{"compound": "PaOs", "space_group": "Pm-3m", "method": "r²SCAN", "formation energy [eV/atom]": -0.15}
{"compound": "Ca9Sn3O2", "space_group": "P4/mmm", "method": "r2SCAN+rVV10", "formation energy [eV/atom]": -1.47}
{"compound": "TaNb2Si2", "space_group": "P4/mbm", "method": "r²SCAN", "formation energy [eV/atom]": -0.69}
{"compound": "Rh2Cu", "space_group": "P-3m1", "method": "r²SCAN", "formation energy [eV/atom]": 0.05}
{"compound": "TaPd12In3", "space_group": "Cmmm", "method": "r²SCAN", "formation energy [eV/atom]": -0.53}
{"compound": "β'-Mo9O26", "method": "r²SCAN", "formation energy [eV/atom]": -2.09, "experiment": "Mo9O26 (phase not stated): formation enthalpy = -6585.8 kJ/mol (298 K)"}
{"compound": "BaUSi2O8", "space_group": "Cmcm", "method": "r2SCAN+rVV10", "formation energy [eV/atom]": -3.26}
{"compound": "Tb5NiS4", "space_group": "C2/m", "method": "r²SCAN", "formation energy [eV/atom]": -1.92}
{"compound": "wurtzite-kesterite Cu2ZnSiS4", "method": "r²SCAN", "formation energy [eV/atom]": -0.68}
{"compound": "Cu3VS4", "space_group": "P-43m", "method": "HSE06", "formation energy [eV/atom]": -0.72}
{"compound": "Ni4InSb", "space_group": "P-6m2", "method": "r²SCAN", "formation energy [eV/atom]": -0.06}
{"compound": "Ba2IrO4", "space_group": "I4/mmm", "method": "r2SCAN+rVV10", "formation energy [eV/atom]": -2.19}
{"compound": "CaW5B18", "space_group": "P3m1", "method": "r²SCAN", "formation energy [eV/atom]": -0.15}
{"compound": "ScAlTe3", "space_group": "Cmc21", "method": "rev-vdW-DF2", "formation energy [eV/atom]": -0.83}
{"compound": "CoTiAs2O6", "space_group": "C2/c", "method": "r2SCAN+U", "formation energy [eV/atom]": -1.87}
{"compound": "LiMoSbO6", "space_group": "Pna21", "method": "r²SCAN", "formation energy [eV/atom]": -1.80}
{"compound": "Cd2Si2SbAs3", "space_group": "C2", "method": "r2SCAN+rVV10", "formation energy [eV/atom]": -0.12}
{"compound": "NbMnPd6", "space_group": "P4/mmm", "method": "r²SCAN", "formation energy [eV/atom]": -0.45}
{"compound": "CaCrO4", "space_group": "I41/amd", "method": "HSE06", "formation energy [eV/atom]": -2.19, "experiment": "formation enthalpy = -1379.1 kJ/mol, or -2.3822 eV/atom (single crystal, 298 K)"}
{"compound": "BiGa8Ge3Br32", "space_group": "C2/m", "method": "rev-vdW-DF2", "formation energy [eV/atom]": -0.71}
{"compound": "Na2LiRhH4", "space_group": "I4/mmm", "method": "r²SCAN", "formation energy [eV/atom]": -0.35}
{"compound": "LuPt2Si2", "space_group": "I4/mmm", "method": "r²SCAN", "formation energy [eV/atom]": -1.02}
{"compound": "SrCaCuGe3", "space_group": "Fmmm", "method": "r2SCAN+rVV10", "formation energy [eV/atom]": -0.61}
{"compound": "Ca2NiN2", "space_group": "I4/mmm", "method": "r²SCAN", "formation energy [eV/atom]": -0.85}